Computed values

delafossite CoPdO2, Mo at the Co position (MoCo), on 1 of 7 sublattice sites by LDA -> density of states within about 0.4 eV of the Fermi level 0.532 states/eV per atom, spin polarisation near the Fermi level 8.04 %, net spin moment of the cell 1.25 μB, largest spin moment on one atom 0.757 μB
CdAl11Ni4Pt6Co2 in Cm, No. 8 by HISS (remark: not the ground state) -> density of states within about 0.4 eV of the Fermi level 0.216 states/eV per atom, spin polarisation near the Fermi level -0.27 %, largest spin moment on one atom 1.793 μB
Rh2MnTeO8 in P2/m, No. 10, neutral O monovacancy (VO) (next to 1 Mn, 1 Rh and 1 Te), 24-atom supercell by GGA-PBEsol -> density of states within about 0.4 eV of the Fermi level 0.442 states/eV per atom, spin polarisation near the Fermi level 18.26 %, net spin moment of the cell 4.58 μB, largest spin moment on one atom 2.829 μB
Ga2CaSr2Ge2 in Immm, No. 71, neutral Ca antisite on the Sr site (CaSr), 35-atom supercell by HSE12s -> density of states within about 0.4 eV of the Fermi level 0.254 states/eV per atom
Ga2Au8Mg in P-1, No. 2 by N12 -> density of states within about 0.4 eV of the Fermi level 0.266 states/eV per atom
ordered TiP0.5Sb0.5 in P6_3/mmc, No. 194 by HISS -> density of states within about 0.4 eV of the Fermi level 0.302 states/eV per atom
W7Mo in R-3m, neutral W vacancy (site 2 of 3), 32-atom cell by r²SCAN+D3(BJ)+SOC (remark: doubtful) -> density of states within about 0.4 eV of the Fermi level 0.405 states/eV per atom
AlGa4Pd in I4/mcm, No. 140, In at the Pd position (InPd), on 1 of 4 sublattice sites by TM (remark: doubtful) -> density of states within about 0.4 eV of the Fermi level 0.300 states/eV per atom
Ti2Hf2SSe7 in P3m1, No. 156 by LDA (remark: doubtful: the average over energy may be far from the value at the Fermi level itself, and can even change the other way) -> density of states within about 0.4 eV of the Fermi level 0.289 states/eV per atom
Al3TaLaSr3O12 in Amm2, No. 38, Sn at the Al position (SnAl) (site 2 of 2), on 1 of 6 sublattice sites by HSE -> density of states within about 0.4 eV of the Fermi level 0.249 states/eV per atom
PdNb3 in Pm-3n, No. 223 by HISS -> density of states within about 0.4 eV of the Fermi level 0.777 states/eV per atom
Ti2ZnN in P63/mmc by sX-LDA -> density of states within about 0.4 eV of the Fermi level 0.421 states/eV per atom
Al2CoRu in Pmm2, No. 25 by HSE -> density of states within about 0.4 eV of the Fermi level 0.311 states/eV per atom
SnGe11 in Pm, No. 6, Sb at the Ge position (SbGe) (site 1 of 11), on 1 of 44 sublattice sites by WC (remark: doubtful) -> density of states within about 0.4 eV of the Fermi level 0.094 states/eV per atom
HfBe2 in P6/mmm, No. 191, Ti at the Hf position (TiHf), on 1 of 12 sublattice sites by HSE -> density of states within about 0.4 eV of the Fermi level 0.419 states/eV per atom
IrBaGe in P2_13, No. 198 by vdW-DF -> density of states within about 0.4 eV of the Fermi level 0.613 states/eV per atom
Nb2La2O5S2 in I4/mmm, No. 139, neutral Nb monovacancy (VNb), 33-atom supercell by HSE -> density of states within about 0.4 eV of the Fermi level 0.042 states/eV per atom
WGeSi in Fmm2, No. 42 by GGA-PBEsol -> density of states within about 0.4 eV of the Fermi level 0.200 states/eV per atom
SnAg7Au3 in P3m1, No. 156 by vdW-DF2 -> density of states within about 0.4 eV of the Fermi level 0.296 states/eV per atom
Al2NiRh in P4/mmm, No. 123, Fe at the Al position (FeAl) (site 1 of 2), on 1 of 12 sublattice sites by GGA-PBEsol -> density of states within about 0.4 eV of the Fermi level 0.510 states/eV per atom, spin polarisation near the Fermi level -16.93 %, net spin moment of the cell 3.438 μB, largest spin moment on one atom 2.910 μB
InSrBa2O in P4/mmm, No. 123, neutral Ba monovacancy (VBa), 40-atom supercell by optB88-vdW -> density of states within about 0.4 eV of the Fermi level 0.657 states/eV per atom
Pt5W in R32, No. 155, neutral W antisite on the Pt site (WPt) (next to 9 Pt and 3 W), 24-atom supercell by r²SCAN -> density of states within about 0.4 eV of the Fermi level 0.838 states/eV per atom
Ca2MgZnBi4 in C2, Au substituting for Zn, 1 in 4 by optPBE-vdW -> density of states within about 0.4 eV of the Fermi level 0.234 states/eV per atom
Sn2InAg5Au4 in P3m1, No. 156, neutral Sn antisite on the In site (SnIn), 48-atom supercell by r²SCAN -> density of states within about 0.4 eV of the Fermi level 0.295 states/eV per atom